Computed values

[PBEsol on r2SCAN+rVV10 geometries] rutile TiO2 with 1 Zn for Ti and 2 Ta for Ti in 8 formula units, lowest arrangement found, stress-free, space group Imm2, the ideal rutile cell's axes a ≤ b (remark: not checked against measurements): mean Born effective charge of Zn along a = 2.57 e, mean Born effective charge of Zn along b = 2.57 e, mean Born effective charge of Zn along c = 2.88 e, mean Born effective charge of O along a = -3.00 e, mean Born effective charge of O along b = -3.00 e, mean Born effective charge of O along c = -3.40 e
[PBEsol on r2SCAN+rVV10 geometries] rutile TiO₂ with 1 Ti replaced by Zn and 1 by W in a supercell of 8 formula units, lowest-energy configuration found, relaxed to zero stress, space group Cm, parent rutile axes with a ≤ b (remark: not checked against measurements; functionals give different space groups): mean Born effective charge of Zn along a = 2.43 e, mean Born effective charge of Zn along b = 2.43 e, mean Born effective charge of Zn along c = 2.97 e, mean Born effective charge of O along a = -2.93 e, mean Born effective charge of O along b = -2.93 e, mean Born effective charge of O along c = -3.20 e